calcite-type iron borate (R-3c) / DFT (LDA) (remark: not the ground state) / density of states within about 0.2 eV of the Fermi energy: 0.381 states/eV per atom / electron spin polarization in an energy window around EF: -24.95 % / largest local magnetic moment (spin contribution): 4.175 Bohr magnetons; vs experiment: ordered moment 4.7 μB (for Fe, 77 K)
lithium copper vanadium oxide (LiCuV3O7) (P21/m) / DFT (r2SCAN) / total magnetic moment per atom: 0.25 μB per atom
platinum palladium nickel silicide (PtPdNi2Si4) (Pm) / r²SCAN+rVV10 (remark: doubtful: it includes the strain energy of another functional's geometry) / enthalpy of formation: -0.51 eV per atom
HfZr3Mo2N6 (P-3m1) / MACE-MPA-0 (machine-learned potential) / enthalpy of formation: -0.99 eV per atom
SnZnSeTe (P3m1) / PET-MAD-S 1.6 (machine-learned potential) (remark: without LO-TO splitting) / highest phonon wavenumber at q = 0 (without LO–TO splitting): 196 cm^-1
copper peroxide (Fd-3m) / DFT-PBEsol (remark: doubtful: it includes the strain energy of another functional's geometry) / total energy with respect to the Cmcm structure: 14.43 meV/atom
Hf2TiNbN4 (Cmmm), -0.5% biaxial strain in the (001) plane / DFT-PBE / density of states within about 0.2 eV of the Fermi energy: 0.405 states/eV per atom
cubic BTO, under biaxial strain of +2.4% in the (111) plane, other dimensions fixed / GW (G0W0 from PBEsol) / computed electronic band gap: 2.83 eV; vs experiment: unstrained BaTiO3 (Pm-3m): band gap 3.41 eV (thermal gap from high-temperature equilibrium conductivity (above 600 C), conductivity minimum vs PO2)